Computed values

When the band of the skeletal bend at Si bonded to C and three O (mixed with the symmetric Si-O stretch of O bonded to two Si; the higher in wavenumber of 2 such; one mode per cell) at the reacting site after the step O-H* + SiPh(OMe)3 → O-SiPh(OMe)2* + MeOH on amorphous SiO$_2$ with 4.1 OH/nm² (simulation cell of 1.5 nm²) is calculated with r²SCAN+rVV10 (remark: not checked against measurements; one small patch, and a learned potential made the glass; the product may have lower forms; less sure, as it couples to atoms that were held), the IR band intensity per simulation cell (electric field along the surface normal) is 15 km/mol.